Computed values

optB88-vdW run on YPd5Ga [P4/mmm, tetragonal], neutral V_Y, 28-atom simulation cell finished: electronic density of states near the Fermi level (within about 0.4 eV) = 0.653 states/eV per atom
PBEsol run on L10 NiFe, (110) facet, 7.0 Å thick layer finished: net spin moment = 1.73 μB/atom
PBEsol run on Ta2Pd9Au [P4/mmm, tetragonal], neutral Pd_Ta, 24-atom simulation cell finished: electronic density of states near the Fermi level (within about 0.4 eV) = 0.712 states/eV per atom
PBEsol run on PbSnSTe [P-1, triclinic], neutral V_Te (next to 2 Pb and 4 Sn), 32-atom supercell, elemental reference states (remark: doubtful) finished: formation enthalpy = 1.86 eV
PET-MAD-S 1.6 (machine-learned potential) run on SnCd2HgSe4 [I-4, tetragonal] finished: E_f = -0.45 eV per atom
vdW-DF-cx run on RhCoAl2 [P4/mmm, tetragonal] finished: electronic density of states near the Fermi level (within about 0.4 eV) = 0.404 states/eV per atom, spin polarization around the Fermi energy = 1.46 %, maximum local spin moment = 0.060 μ_B
PBEsol run on Ba2ZrTiO6 [Fm-3m, cubic], neutral Ti_i, 30-atom supercell, elemental reference states (remark: doubtful) finished: formation enthalpy = 4.49 eV
PBEsol run on BaIrPdO6 [P312, trigonal], (11-20) facet, 5.2 Å thick layer finished: net spin moment = 0.01 μB/atom